DFT results

Task: estimate the DFT (LDA) result for ordered Si0.5Ge1.5N2O [P1] (remark: doubtful).
Answer: hole effective mass (harmonic mean over directions) 2.268 mₑ

Task: estimate the r²SCAN+D3(BJ) result for a freestanding sheet of ordered Sb2S1.5Se1.5 [P2/m] (layer count 3).
Answer: hole effective mass (harmonic mean over directions) 1.192 mₑ

Q: What does DFT-r2SCAN give for Y4Ti3SnO14 [R-3m] (remark: doubtful)?
A: The hole effective mass (harmonic mean over directions) is 1.142 mₑ.

Task: estimate the DFT-PBEsol result for a freestanding sheet of BN (boron nitride) [P-6m2] (layer count 4).
Answer: hole effective mass (harmonic mean over directions) 0.906 mₑ

Q: What does DFT (LDA) give for Ba3Ta2O8 [R-3m] (remark: doubtful)?
A: The hole effective mass (harmonic mean over directions) is 5.124 mₑ.

Task: estimate the PW91 result for ordered Ga0.5Al0.5P0.75As0.25 [Cm].
Answer: hole effective mass (harmonic mean over directions) 0.210 mₑ

Q: What does DFT-PBE give for ordered SrZr0.25Ti0.75O3 [Im-3m] (remark: doubtful)?
A: The hole effective mass (harmonic mean over directions) is 1.256 mₑ.

Q: What does PBE+D3(BJ) give for In4Te2SeS [Pm]?
A: The hole effective mass (harmonic mean over directions) is 0.130 mₑ.

Q: What does optB86b-vdW give for ScGaGeSiO7 [P1]?
A: The hole effective mass (harmonic mean over directions) is 2.947 mₑ.

Task: estimate the mBJ result for ThS3 [P21/m] (remark: doubtful).
Answer: hole effective mass (harmonic mean over directions) 1.804 mₑ

Q: What does DFT (LDA) give for ordered HfNCl0.5Br0.5 [R3m]?
A: The hole effective mass (harmonic mean over directions) is 0.963 mₑ, the G_H is 27.86 GPa, the E_Hill is 72.79 GPa, the elastic constant C11 is 198.1 GPa and the elastic constant C12 is 95.39 GPa.

Task: estimate the DFT (LDA) result for CdCN2 (cadmium cyanamide) [C2/m] (remark: doubtful).
Answer: hole effective mass (harmonic mean over directions) 0.783 mₑ

Q: What does DFT (LDA) give for LiSbO2 [P4mm]?
A: The hole effective mass (harmonic mean over directions) is 0.942 mₑ.

Task: estimate the PBE+D3(BJ) result for a freestanding sheet of WS2 (tungsten disulphide) [P6_3/mmc] (layer count 2).
Answer: hole effective mass (harmonic mean over directions) 0.884 mₑ

Q: What does DFT-PBE give for SnGe2Se2Te [P3m1] (remark: doubtful)?
A: The hole effective mass (harmonic mean over directions) is 0.238 mₑ.

Q: What does r²SCAN+D3(BJ) give for a freestanding sheet of hexagonal gallium(II) sulfide (1-layer) (remark: doubtful)?
A: The hole effective mass (harmonic mean over directions) is 3.110 mₑ.

Q: What does DFT-PBEsol give for Tl2ScAlF8 [I4/mmm]?
A: The hole effective mass (harmonic mean over directions) is 1.466 mₑ and the maximum phonon frequency at Γ (simulation cell) is 650.5 cm^-1.

Q: What does DFT-r2SCAN give for ordered BaZr0.5Ti0.5O3 [P4mm] (remark: doubtful)?
A: The hole effective mass (harmonic mean over directions) is 1.284 mₑ.

Task: estimate the DFT-PBEsol result for Cs2NaLiSiO4 [P1] (remark: doubtful).
Answer: hole effective mass (harmonic mean over directions) 5.657 mₑ

Task: estimate the rev-vdW-DF2 result for Sn2Ge2SSe3 [Pm].
Answer: hole effective mass (harmonic mean over directions) 0.416 mₑ

Q: What does DFT-PBE give for ScInSiGeO7 [P1] (remark: doubtful)?
A: The hole effective mass (harmonic mean over directions) is 2.113 mₑ.

Task: estimate the RPBE result for ordered AlP0.5As0.5 [P1].
Answer: hole effective mass (harmonic mean over directions) 0.299 mₑ

Task: estimate the DFT-r2SCAN result for ordered Sn0.1Ge0.2Si0.7 [P1].
Answer: hole effective mass (harmonic mean over directions) 0.197 mₑ

Q: What does PBE+D3(BJ) give for ordered Mg0.25Cd0.25Zn0.5Te [Cm]?
A: The hole effective mass (harmonic mean over directions) is 0.206 mₑ.